First-principles data

| Compound | Symmetry | Theory | Calculated E_gap [eV] |
|---|---|---|---|
| Li2SrSiSe4 | No. 121 | HSE06 hybrid DFT | 2.8 |
| MgOsF6 | No. 148 | HSE06 hybrid DFT | 2.2 |